Calculated properties

According to transition-state theory on rev-vdW-DF2//r2SCAN+rVV10 (no better than guessing on published processes), the initial uptake of bis(ethylcyclopentadienyl)ruthenium after the inhibitor acetic acid (100 Pa; a layer with a one-molecule gap in each cell wherever it stays, which leaves SiOCH with none) on pristine Ru(0001) against a methylated amorphous SiO₂ model of SiOCH bearing 2.8 Si-CH₃ and 1.4 OH groups per nm² (precursor at 10 Pa) (remark: this method missed its lab check on sticking probabilities; first steps on ideal surfaces, not a film's selectivity; one patch of a glass that a learned potential made; the limits are for a further step that takes 1 s or no time; the slab may have a lower form; this approach missed its lab check on selectivity; uptake on Ru(0001) is rough; uptake on SiOCH may be too high) has a lower limit of the common logarithm of the Ru(0001)-to-SiOCH uptake-rate ratio at 150 °C of 7.2 and an upper end of the range of log10(rate on Ru(0001) / rate on SiOCH) for uptake at 150 °C of 10.2.